Computed values

orthorhombic TaWSi4 (Cmmm), ε_[001] = -2.25%, uniaxial / PET-MAD-S 1.6 (machine-learned potential) (remark: without LO-TO splitting) / maximum zone-center phonon frequency (no LO-TO splitting) 390 cm⁻¹